| Crystal | System | Functional | Remark | Result |
|---|---|---|---|---|
| the reaction SiH2Cl2* → SiH2Cl* + Cl* on Si-terminated C54-TiSi2(111) precovered with 10.3 CH3 per nm² | 1.36 nm² cell | rev-vdW-DF2 | this method missed its lab check on clean surfaces' barriers; the layer has a lower arrangement that the search missed; the surface itself rearranges; the layer rearranges into a lower form than its reference; may include a further rebuilding of the surface; the barrier may be too low, as DFT didn't follow the whole path | ETS relative to the gas-phase reactant 1.93 eV |
| Ir(CH2CHCH2)3* → Ir(CH2CHCH2)2(CH2CCH2)* + H* on Ir(111) already carrying 5.0 × 10¹⁴ CH3C/cm² | periodic surface cell of 1.61 square nanometres | r²SCAN+rVV10//rev-vdW-DF2 | the same calculation in rev-vdW-DF2 missed its lab check on clean surfaces' barriers; the barrier may be too low, as DFT didn't follow the whole path; any barrier to entering the layer is left out | ETS relative to the gas-phase reactant -0.64 eV |
| surface reaction AlH(CH3)2(a) → AlH(CH3)(a) + CH3(a) on Al-terminated Al3Ta(110) with I preadsorbed at 5.7 atoms nm⁻² | periodic surface cell of 1.4 square nanometres | r²SCAN+rVV10//rev-vdW-DF2 | the same calculation in rev-vdW-DF2 missed its lab check on clean surfaces' barriers; the layer rearranges into a higher form than its reference, and a lower one may exist; any barrier to entering the layer is left out; only an estimate, as no saddle converged; further bonds break past the saddle; the top lies below the separated reactants or products | ETS relative to the gas-phase reactant -1.35 eV |
| the reaction Mo(CH2CHCH2)4* → Mo(CH2CHCH2)3* + CH2CHCH2* on Mo(110) precovered with 9.1 NH per nm² | 1.75 nm² cell | rev-vdW-DF2 | this method missed its lab check on clean surfaces' barriers; the layer has a lower arrangement that the search missed; any barrier to entering the layer is left out | ETS relative to the gas-phase reactant -0.78 eV |
| SiH2I2* dissociation into SiH2I* and I* on Si-terminated Mo3Si(110) with 17.0 preadsorbed O atoms per nm² | periodic surface cell of 1.35 square nanometres | optB88-vdW//rev-vdW-DF2 | the same calculation in rev-vdW-DF2 missed its lab check on clean surfaces' barriers; the layer has a lower arrangement that the search missed; the surface itself rearranges; counts from the reactant's rearranged layer; the top may be too high, as its layer is in a higher form than the reactant's; the search may have missed a lower arrangement of the layer; may include a further rebuilding of the surface; any barrier to entering the layer is left out; only an estimate, as no saddle converged | ETS relative to the gas-phase reactant -0.10 eV |
| the reaction Rh(MeCp)(chd)* → Rh(cyclo[CH2CHCHCHCHCH])(MeCp)* + H* on Rh(111) precovered with 7.6 CO per nm² | 1.57 nm² cell, chd: 1,3-cyclohexadiene | r²SCAN+rVV10//rev-vdW-DF2 | the same calculation in rev-vdW-DF2 missed its lab check on clean surfaces' barriers; the barrier may be too high, as the path starts above the reactants' lowest state; any barrier to entering the layer is left out; the slab's lower magnetic state isn't used | ETS relative to the gas-phase reactant -1.63 eV |
| reaction Ru(tmm)(CO)3* → Ru(CO)3* + tmm* on Ru(10-15) precovered with 2.4 tmm per nm² | 1.69 nm² cell, tmm: trimethylenemethane | r²SCAN+rVV10//rev-vdW-DF2 | the same calculation in rev-vdW-DF2 missed its lab check on clean surfaces' barriers; the barrier may be far too high, as the path may not begin at the reactant's lowest pose | ETS relative to the gas-phase reactant -3.27 eV |
| reaction Al(CH3)2Cl* → Al(CH3)2* + Cl* on Al-terminated Al3Ti(110) precovered with 3.6 N(CH3)2 per nm² | periodic surface cell of 1.4 square nanometres | rev-vdW-DF2 | this method missed its lab check on clean surfaces' barriers; the layer rearranges into a higher form than its reference, and a lower one may exist; any barrier to entering the layer is left out | ETS relative to the gas-phase reactant -0.17 eV |
| reaction SiH2I2* → SiH2I* + I* on Si-terminated TaSi2(10-12) precovered with 3.9 N(CH3)2 per nm² | periodic surface cell of 1.53 square nanometres | RPBE//rev-vdW-DF2 | the layer rearranges into a higher form than its reference, and a lower one may exist; any barrier to entering the layer is left out; only an estimate, as no saddle converged | ETS relative to the gas-phase reactant 2.58 eV |
| the reaction WOF4* → WOF3* + F* on Si-terminated tetragonal WSi2(112) precovered with 14.5 Si per nm² | 1.24 nm² cell | r²SCAN+rVV10//rev-vdW-DF2 | the same calculation in rev-vdW-DF2 missed its lab check on clean surfaces' barriers; the search may have missed a lower arrangement of the layer | ETS relative to the gas-phase reactant -0.46 eV |
| the reaction SiH3CH3* → CH3* + SiH3* on Si-terminated tetragonal MoSi2(112) precovered with 6.5 Br per nm² | 1.24 nm² cell | rev-vdW-DF2 | this method missed its lab check on clean surfaces' barriers; the layer has a lower arrangement that the search missed; the surface itself rearranges; the layer rearranges into a higher form than its reference, and a lower one may exist | ETS relative to the gas-phase reactant 2.08 eV; TS energy shift, covered minus clean surface, gas-referenced 1.15 eV |
| reaction Sc(Me-amd)Cp2* → Sc(Me-amd)(Cp)* + (Cp)* on Al/Sc-terminated Al3Sc(111) precovered with 2.0 (Cp) per nm² | 2.03 nm² cell, Me-amd: N,N'-dimethylacetamidinate | rev-vdW-DF2 | this method missed its lab check on clean surfaces' barriers; the path may rise further; any barrier to entering the layer is left out; only an estimate, as no saddle converged | ETS relative to the gas-phase reactant -0.37 eV |
| reaction Ni(iPr-dad)2* → Ni(iPr-dad)* + iPr-dad* on Ni/Si-terminated NiSi(111) precovered with 2.6 Si per nm² | 1.54 nm² cell, iPr-dad: 1,4-diisopropyl-1,4-diazabutadiene | RPBE//rev-vdW-DF2 | the saddle has no imaginary mode on a rigid slab; the surface itself rearranges; DFT didn't follow the whole path | ETS relative to the gas-phase reactant 1.28 eV |
| the reaction SiCl3N(C(CH3)(NCH3))(CH3)* → SiCl2N(C(CH3)(NCH3))(CH3)* + Cl* on Co/Si-terminated CoSi2(110) | - | rev-vdW-DF2 | this method missed its lab check; the saddle is mainly another motion than the bond's breaking | ETS relative to the gas-phase reactant -0.33 eV |
| the reaction RuCp2* → Ru(cyclo[CCHCHCHCH])(Cp)* + H* on Al-terminated RuAl(100) precovered with 14.9 Al per nm² | 1.61 nm² cell | RPBE//rev-vdW-DF2 | the layer is metastable; DFT didn't follow the whole path | ETS relative to the gas-phase reactant 1.70 eV |
| reaction TiCl4* → TiCl3* + Cl* on Al-terminated γ-TiAl(110) precovered with 6.6 C2H5 per nm² | periodic surface cell of 1.37 square nanometres | optB88-vdW//rev-vdW-DF2 | the same calculation in rev-vdW-DF2 missed its lab check on clean surfaces' barriers; the saddle has no imaginary mode on a rigid slab; the surface itself rearranges; the layer rearranges into a higher form than its reference, and a lower one may exist; may include a further rebuilding of the surface | ETS relative to the gas-phase reactant 1.05 eV |
| SiHCl3* dissociating into SiCl3* and H* on Ru/Si-terminated RuSi (CsCl type) (110) precovered with 2.1 trimethylenemethane per square nanometre | 0.97 nm² cell, tmm: trimethylenemethane | RPBE//rev-vdW-DF2 | a lower path may have been missed; any barrier to entering the layer is left out | ETS relative to the gas-phase reactant 0.77 eV |
| the reaction RhCl(CO)2* → RhCl(CO)* + CO* on Si-terminated MnP-type RhSi(011) (axes b < a < c) precovered with 12.6 Si per nm² | 1.58 nm² cell | RPBE//rev-vdW-DF2 | the search may have missed a lower arrangement of the layer; only an estimate, as no saddle converged | ETS relative to the gas-phase reactant -0.82 eV; TS energy shift, covered minus clean surface, gas-referenced 1.04 eV |
| Ni(CH2CHCH2)2* dissociation into Ni(CH2CHCH2)(CH2CCH2)* and H* on Si-terminated NiSi2(111) with 15.6 preadsorbed Ni atoms per nm² | periodic surface cell of 1.15 square nanometres | RPBE//rev-vdW-DF2 | - | ETS relative to the gas-phase reactant 0.33 eV |
| reaction Al(CH3CH(CH2)CH3)3* → Al(CH3CH(CH2)CH3)2* + CH3CH(CH2)CH3* on Al-terminated θ-CuAl2(001) precovered with 1.6 Me-amd per nm² | 1.83 nm² cell, Me-amd: N,N'-dimethylacetamidinate | RPBE//rev-vdW-DF2 | - | ETS relative to the gas-phase reactant 1.30 eV |